| Compound | Symmetry | Theory | Effective mass of electrons [mₑ] |
|---|---|---|---|
| ilmenite SnTiO3 | - | DFT (r2SCAN) | 1.86 |
| CuSe2Cl | P2_1/c, no. 14 | r2SCAN+rVV10 | 0.94 |
| WHgSr2O6 | C2/m, no. 12 | DFT (r2SCAN) | 0.44 |
| thallium(III) arsenate (TlAsO4) | I-4, no. 82 | DFT (r2SCAN) | 0.61 |
| Cu2SiSeS2 | Imm2, no. 44 | DFT (r2SCAN) | 0.37 |
| cotunnite-type strontium hydride | Pnma, no. 62 | r2SCAN+rVV10 | 0.63 |
| BaAu2GeSe4 | P-421c | r2SCAN+rVV10 | 0.46 |
| Ga2AlN3 | Pmn21 | DFT (r2SCAN) | 0.24 |
| alpha-iron sesquioxide | R-3c, no. 167 | r2SCAN+U | 7.75 |
| CaY2Te2Br4 | C2/m | DFT (r2SCAN) | 0.95 |
| AgH3F4 | R-3, no. 148 | r2SCAN+D4 | 0.65 |
| ThCa2P2Br2 | R-3m, no. 166 | HSE06 with spin-orbit coupling where it matters | 0.66 |
| AuTlO2 | Cmcm, no. 63 | DFT (r2SCAN) | 0.54 |
| RhBiTe | P2_13, no. 198 | DFT (r2SCAN) | 1.18 |
| K2RhInH6 | R-3m | DFT (r2SCAN) | 0.73 |
| Ag2BrCl | Amm2 | DFT (r2SCAN) | 0.26 |
| BiBaNa | P-62m, no. 189 | r2SCAN+rVV10 | 0.13 |
| magnesium metastannate (MgSnO3) | R3c, no. 161 | DFT (r2SCAN) | 0.33 |
| ScMg4PS4 | Pm, no. 6 | DFT (r2SCAN) | 0.23 |